Simulation summary

* LaIBr (P3̄m1, trigonal), 25% unlike-species pairs, P3̄m1 ordering: MACE-MPA-0 (machine-learned potential) (remark: doubtful: it includes the strain energy of another functional's geometry) energy relative to the P-6m2 order -7.108 meV/atom
* Bi₃Ni₄Sb (P3̄m1, trigonal), 25% unlike-species pairs, P3̄m1 ordering: MACE-MPA-0 (machine-learned potential) energy relative to the P-6m2 order 2.760 meV/atom
* GeTiO₄ (P3̄m1, trigonal), 62% unlike-species pairs, P3̄m1 ordering: HSE06 hybrid DFT (remark: doubtful: it includes the strain energy of another functional's geometry) energy relative to the P-6m2 order 15.51 meV/atom
* InTaScC (P3m1, trigonal), 17% unlike-species pairs, P3m1 ordering: LAK (remark: doubtful: it includes the strain energy of another functional's geometry) energy relative to the P-6m2 order 41.72 meV/atom
* VNbN₂ (Pmmn, orthorhombic): MACE-MPA-0 (machine-learned potential) energy relative to the P-6m2 order 15.40 meV/atom
* ordered W₀.₂₅Mo₀.₇₅N (P3m1, trigonal), 6% unlike-species pairs, P3m1 ordering: DFT (PBE) (remark: doubtful: it includes the strain energy of another functional's geometry) energy relative to the P-6m2 order -21.77 meV/atom
* ordered Ta₀.₅Nb₀.₅C (Imm2, orthorhombic): DFT (PBE) (remark: doubtful: it includes the strain energy of another functional's geometry) energy relative to the P-6m2 order 0.654 meV/atom
* PbLi (Pmmn, orthorhombic): DFT (PBEsol) (remark: doubtful) energy relative to the P-6m2 order 16.86 meV/atom